zinc tin phosphide [P-4m2, tetragonal] by r²SCAN -> lowest optical phonon at the zone centre (negative if imaginary) 84.92 cm⁻¹
zinc telluride [P6422, hexagonal], under biaxial strain of +2.4% in the (11-20) plane, other dimensions fixed by bond-order (force field) (remark: doubtful: it relaxed to a cell whose proportions differ from the given one's by over 8%) -> lowest optical phonon at the zone centre (negative if imaginary) 46.50 cm⁻¹
barium zincate [P3121, trigonal] by r²SCAN -> lowest optical phonon at the zone centre (negative if imaginary) 75.96 cm⁻¹
Sn3Si6C [Imm2, orthorhombic], P = 4 GPa by PBEsol -> lowest optical phonon at the zone centre (negative if imaginary) 45.46 cm⁻¹
Cd2Zn3SeTe4 [R3m, rhombohedral] by PBEsol -> lowest optical phonon at the zone centre (negative if imaginary) 24.82 cm⁻¹, mean lattice thermal conductivity at 300 K 5.357 W/(m K), lattice thermal conductivity across the c axis at 300 K 5.805 W/(m K), mean lattice thermal conductivity at 300 K with a single isotope of each element 5.473 W/(m K)
LaRhGa [C2/m, monoclinic] by SevenNet-l3i5 (machine-learned potential) (remark: doubtful: it relaxed to a cell whose proportions differ from the given one's by over 8%) -> lowest optical phonon at the zone centre (negative if imaginary) 62.67 cm⁻¹
GaAl2BN4 [I-4], at 8 GPa by r²SCAN -> lowest optical phonon at the zone centre (negative if imaginary) 296.8 cm⁻¹, mean lattice thermal conductivity at 300 K 89.24 W/(m K), lattice thermal conductivity across the c axis at 300 K 93.22 W/(m K), lattice thermal conductivity along the c axis at 300 K 81.28 W/(m K), mean lattice thermal conductivity at 300 K with a single isotope of each element 95.85 W/(m K)
rutile germania, strained +4.5% in shear between [001] and [100] by r²SCAN -> lowest optical phonon at the zone centre (negative if imaginary) 164.3 cm⁻¹
Cd3HgS3Te [R3m] by PET-OMAD-S (machine-learned potential) -> lowest optical phonon at the zone centre (negative if imaginary) 28.42 cm⁻¹
silver cyanide [R3m, rhombohedral] by LDA (remark: doubtful: it relaxed to a cell whose proportions differ from the given one's by over 8%) -> lowest optical phonon at the zone centre (negative if imaginary) 100.9 cm⁻¹
Pt5PdSi3 [Amm2, orthorhombic] by PBEsol -> lowest optical phonon at the zone centre (negative if imaginary) 44.22 cm⁻¹
CsYCdBr6 [P312, trigonal] by PBEsol -> lowest optical phonon at the zone centre (negative if imaginary) 27.14 cm⁻¹, mean electronic relative permittivity 3.097, long-wavelength refractive index (mean over directions) 1.760, birefringence (extraordinary less ordinary index) -0.139
Sr2Mn2OTe2F2 [I4/mmm], -1% uniaxial strain along [110] by CHGNet 0.3.0 (machine-learned potential) -> lowest optical phonon at the zone centre (negative if imaginary) 16.21 cm⁻¹
V3Se2 [I4/mmm, tetragonal], lattice fixed to that of Nb3Se2 by rVV10 -> lowest optical phonon at the zone centre (negative if imaginary) -56.18 cm⁻¹
Ag2InGaO4 [P-3m1] by MACE-MPA-0 (machine-learned potential) -> lowest optical phonon at the zone centre (negative if imaginary) 35.27 cm⁻¹
NiZnAl4 [I41/amd, tetragonal] by SevenNet-0 (machine-learned potential) -> lowest optical phonon at the zone centre (negative if imaginary) 101.7 cm⁻¹
Fe3PdB2 [Fmm2, orthorhombic] by SevenNet-l3i5 (machine-learned potential) -> lowest optical phonon at the zone centre (negative if imaginary) -236.9 cm⁻¹
VTiCN [R3m, rhombohedral], P = 2.5 GPa by GFN1-xTB (tight binding) -> lowest optical phonon at the zone centre (negative if imaginary) 188.8 cm⁻¹
SrCuBr4 [I4/mcm] by SevenNet-l3i5 (machine-learned potential) -> lowest optical phonon at the zone centre (negative if imaginary) 31.48 cm⁻¹
CdAu2Sn [Fm-3m, cubic] by HSE06 -> lowest optical phonon at the zone centre (negative if imaginary) 55.01 cm⁻¹
SrBe2P2 [P-3m1] by PBEsol -> lowest optical phonon at the zone centre (negative if imaginary) 121.7 cm⁻¹
magnesium orthogermanate [Imma, orthorhombic], +2% [001] uniaxial strain by PET-OMat-S (machine-learned potential) -> lowest optical phonon at the zone centre (negative if imaginary) 156.6 cm⁻¹
Pt2CdGa [P4/mmm] by HSE06 -> lowest optical phonon at the zone centre (negative if imaginary) 61.22 cm⁻¹
zircon-type hafnium orthosilicate, under biaxial strain of +2% in the (110) plane by PBEsol -> lowest optical phonon at the zone centre (negative if imaginary) 141.6 cm⁻¹